Formula  Symmetry  Case  Functional  Energy of formation [eV per atom]
Cs2NiPdF6  R-3m, rhombohedral  -  r2SCAN+U  -2.37
TiMoBe4  P-3m1  -  r²SCAN  -0.29
beta-LiAsSe2  -  -  PBE  -0.56
BaCaCo4O7  P1, triclinic  -  r2SCAN+U  -1.83
Cs2Al2S3I2  P-43m, cubic  -  PBE  -1.26
CsKCl  P4/nmm, tetragonal  -  r2SCAN+rVV10  -1.44
lutetium oxyfluoride  P4/nmm, tetragonal  -  r²SCAN  -4.02
Ba3Rh2CuAs3  P-62m  -  r²SCAN  -0.87
Cs2SnSe3  Cmcm  -  r2SCAN+rVV10  -1.06
KF2  I4/mcm  -  PBE0  -1.84
tin(II) bromide iodide  Pnma, orthorhombic  -  r2SCAN+rVV10  -0.67
MnV3N4  Pm-3m, cubic  -  r²SCAN  -1.05
Ba3NS  C2/m  -  HSE06  -1.09
half-Heusler ThNiSn  -  -  PBE  -0.69
LiAlSi  F-43m, cubic  -  HSE06  -0.25
VCl4  P2/m  -  r2SCAN+rVV10  -1.46
Pb2LuSbO6  C2, monoclinic  -  r2SCAN+rVV10  -2.12
Sc3TlN  Pm-3m, cubic  -  PBE  -1.06
Ni2PtO4  Cmmm, orthorhombic  -  r²SCAN  -0.90
BaBi2F8  P1, triclinic  -  PBE  -2.81
Ca2YCuS4  C2/m  -  r²SCAN  -2.02
Mg2BeF6  P312, trigonal  -  r2SCAN0  -3.69
TlHgF3  Cmcm, orthorhombic  treated as non-magnetic  r2SCAN+rVV10  -1.75
thallium cobalt trichloride  Pnma, orthorhombic  -  r2SCAN+U+rVV10  -1.09